formula	symmetry	case	functional	remark	result
orthorhombic HgCd3Te4	Amm2, #38	point defect Se_Te (next to 4 Cd), 1 out of 16	HSE06	doubtful: it includes the strain energy of another functional's geometry	energy of substitution -0.25 eV
SrZn2As2	-	(100) film, about 8 Å thick (on the ordered crystal's own axes)	r2SCAN	-	electron affinity (EA) 3.52 eV
rhombohedral CrSrF6	R-3m, #166	(11-20) surface, 3.6 Å thick film	HSE06	-	calculated electronic band gap 3.31 eV
TiIrAu	C2/m	-	HSE06	-	density of states within about 0.4 eV of the Fermi energy 0.400 states/eV per atom
tetragonal Pt5MgAs	P4/mmm, #123	-	MS0	-	density of states within about 0.4 eV of the Fermi energy 0.398 states/eV per atom
tetragonal AlZn4Ca2Ge3	P-4m2, #115	point defect Cd_Zn (site 3 of 3), 1 out of 16	HSE06	-	density of states within about 0.4 eV of the Fermi energy 0.162 states/eV per atom
PdNi3	R-3m	(11-20) surface, 6.4 Å film	HSE06	-	density of states within about 0.2 eV of the Fermi energy 0.199 states/eV per atom; spin polarization ratio near the Fermi energy 28.10 %; largest on-site spin moment 1.220 μ_B
tetragonal BiSrBaF2	I4mm, #107	(100) surface, 4.1 Å thick film	LDA	-	E_surf 0.74 J/m²
monazite-type lead selenate	-	(001) surface, 10.5 Å thick film	rev-vdW-DF2	doubtful: it includes the strain energy of another functional's geometry	E_surf 0.39 J/m²
Zn6Ag3Au2	-	slab model of the (001) surface, around 10 Å in thickness, indices relative to the ordered structure's axes, outermost Au exchanged for Pt	HSE06	-	calculated electronic band gap 0.00 eV
monoclinic Sn4Au2Pd	C2/m, #12	(010) surface, 10.4 Å thick film	HSE12s	doubtful: it includes the strain energy of another functional's geometry	E_surf 0.82 J/m²
SrCaMg8Ge6	I4/mmm	-	HSE03	-	density of states within about 0.4 eV of the Fermi energy 0.143 states/eV per atom